* low-cristobalite SiO2(101) (single-silanol coverage: 4.9 nm⁻²), band of the umbrella of CH3 bonded to N (mixed with the antisymmetric deformation of CH3 bonded to N; 6 modes per cell) at the reacting site after the step Hf-O-H* + Hf(NMe2)4 → Hf-O-Hf(NMe2)3* + HNMe2 (earlier: HfCl4 binds at O-H and loses Cl as HCl, then H2O replaces the grafted group's Cl with OH, releasing HCl (three times)), 1.6 nm² cell: r²SCAN+rVV10 (remark: such values missed their lab check in r2SCAN+rVV10; the product may have lower forms) position of the band's lowest-lying mode in the harmonic approximation 1419 cm-1, max. harmonic freq. in the band 1456 cm-1